Q: What does TASK give for substitutional Nb on the Si site (site 2 of 2) in α-SrSiO<sub>3</sub> (space group C2/c, no. 15) (1 in 6)?
A: The net spin moment of the cell is 0.997 μB and the largest spin moment on one atom is 0.807 μB.